Computed values

We ran r2SCAN+rVV10 on HfO2 (polar orthorhombic Pca2₁) doped with Ba on 3.12% of the cation sublattice and charge-balanced by vacancies on 1.56% of O sites (stress-free, one quasi-random Hf31BaO63 cell, uniform polarization reversal through the tetragonal structure) (remark: this method missed its lab check; real films switch at far lower fields) and found that its theoretical intrinsic coercivity from the steepest slope of the polarization-reversal path, forward is 15.9 MV/cm and its intrinsic Ec from the steepest slope of the path (backward) is 9.2 MV/cm.
We ran B2GP-PLYP-D3(BJ)//ωB97X-D3(BJ) on the gas-phase dissociation GeMe3(CH2tBu) → GeMe3 + CH2tBu (remark: not checked against measurements) and found that its BDE at 0 K is 3.30 eV.
We ran DD-PBE0 on N on O's site in amorphous In-Ga-Zn oxide (In:Ga:Zn = 2:1:2) (at an O site originally bonded to Ga at 1.82 Å, In at 2.17 Å, In at 2.27 Å, In at 2.31 Å) (remark: a learned potential made the glass; not checked against measurements, and a related check on crystals missed; a single hole may be bound too weakly; one site in one model) and found that its effective Hubbard correlation energy U of the defect is -0.38 eV.
When gaseous Hf(NMe2)2(OMe)⁺ (singlet, cation of: bis(dimethylamido)(methoxo)hafnium) is calculated with ωB97X-D3(BJ), the vibrational zero-point energy is 5.637 eV.
We ran RPBE//rev-vdW-DF2 on O2 adsorbed on the Ir(111) surface with 1.2 preadsorbed EtCp ligands per nm² (1.61 nm² cell) (remark: the same calculation in rev-vdW-DF2 missed its lab check on clean surfaces; the clean surface's cell may differ in width) and found that its change in adsorbate binding energy from the clean surface (positive = weakened, negative = strengthened) is -0.05 eV.
When a polar tetragonal (P4mm) PbTiO3(001) slab between the (001) faces of two short-circuited platinum electrodes (17 cation planes thick, ending in TiO2, fcc Pt strained to fit the film, abrupt single-domain model, with Sn in place of all the outermost cations at its top interface, polarized toward the top interface) is calculated with r2SCAN+rVV10 (remark: not checked against measurements; carriers spilled into the film in r2SCAN+rVV10, so barriers and fields reflect a pinned band edge, not the interface), the polarization perpendicular to the film for the geometry of its central layers, taken at zero electric field is 104.6 μC/cm2 and the electric displacement field at the center of the film is 106.8 μC/cm2.
We ran r2SCAN+rVV10 on Ga and Lu co-doped wurtzite AlN (16.7% and 16.7% of cation sites, respectively) (stress-free, one quasi-random Al32Ga8Lu8N48 cell) (remark: this method missed its lab check) and found that its electronic dielectric constant in the basal plane is 4.83 and its ion-clamped dielectric constant parallel to c is 4.98.
We ran r²SCAN on the intrinsic stacking fault on (111) in silicon (Fd-3m) (with 2×10²⁰ free holes per cm³) (remark: not checked against measurements) and found that its planar fault energy is 51.0 mJ/m².